First-principles data

Compound & Symmetry & Case & Functional & Remark & Result \\
\hline
α-quartz SiO2 & P3221, no. 154 & defect pair of oxygen-site fluorine and silicon-site aluminum (F_O–Al_Si), defect charge of 0 & r2SCAN meta-GGA & - & Bader charge of Si (one atom 3.4 Å from the defect's centre) 3.22 e; Bader charge of O (one atom 3.5 Å from the defect's centre) -1.61 e; Bader charge of Si (one atom 3.5 Å from the defect's centre) 3.23 e; Bader charge of O (mean over 2 atoms 3.8 Å from the defect's centre) -1.62 e; Bader charge of O (one atom 4.3 Å from the defect's centre) -1.62 e \\
free-standing (010) slab of monoclinic (P21/c) ZrO2 with 2 cation layers & - & clean surface & r2SCAN+rVV10 & not checked against measurements; it may have no barrier to the lower form; only metastable; the k-mesh can miss a band edge & electron affinity (from the bulk band edge, face with the higher vacuum level) 3.44 eV; electron affinity (from the bulk band edge, face with the lower vacuum level) 3.40 eV \\
GaF3(01-12) (6-fold coordinated site) & - & reaction Ga(CH3)* + F* + Al(CH3)3(g) → Ga(CH3)2* + AlF(CH3)2(g) at a top Ga atom (originally bonded to 6 F), surface unit cell of 2.01 nm² & ωB97M-V//r2SCAN+rVV10 & not checked against measurements; a state may be metastable & reaction energy of the ligand's uptake -0.29 eV \\
interstitial oxygen in amorphous indium gallium zinc oxide (In:Ga:Zn = 2:1:3) & - & at a site where it rests at charge 0 as a peroxide ion, with O bonded to Zn at 1.95 Å, Zn at 2.13 Å, In at 2.24 Å, and O bonded to Zn at 2.02 Å, Ga at 2.16 Å, Zn at 2.47 Å & r2SCAN meta-GGA & a learned potential made the glass; not checked against measurements, and a related check on crystals missed; a single hole may be bound too weakly; one site in one model; a lower form of another sort isn't counted & transition level below conduction band (0/-1) 0.03 eV; transition level above valence band (0/-1) 1.08 eV \\
gaseous CHFI⁺ & - & singlet, cation of: fluoroiodomethyl radical & ωB97X-D3(BJ) & - & C-H distance 1.094 Å; C-F distance 1.262 Å; C-I distance 1.960 Å; F-C-H angle 115 degrees; F-C-I angle 122 degrees; H-C-I angle 123 degrees \\
MoCl4 adsorbed on Mo(110) precovered with 7.1 NH per nm² & - & 1.12 nm² cell & optB88-vdW//rev-vdW-DF2 & the same calculation in rev-vdW-DF2 missed its lab check on clean surfaces; the layer rearranges into a higher form than its reference, and a lower one may exist; it may split as it lands; an adsorbed state may be short-lived; the layer has a lower arrangement that the search missed; the search may have missed a lower arrangement of the layer & change in adsorption energy from the clean surface (positive if weaker) 0.84 eV \\
the gas-phase ligand exchange MoF5 + AlH3 → MoHF4 + AlH2F & - & - & PBE0-D3(BJ)//ωB97X-D3(BJ) & not checked against measurements & reaction enthalpy at 298 K -94.6 kJ/mol \\
clean Si-Co-Si trilayer-terminated CoSi2(111) & - & C atom (bonded to 3 H and C; one of 3 alike) of intact adsorbed tBuNH2, adsorbed at a surface density of 0.91 × 10¹⁴ per cm² & r2SCAN ΔSCF on r2SCAN+rVV10 geometries & its lab check passed, but had no case like this; the hole is probably overscreened in this small cell & core-level C 1s binding energy (from the Fermi level, calibrated to one measured line) 284.97 eV \\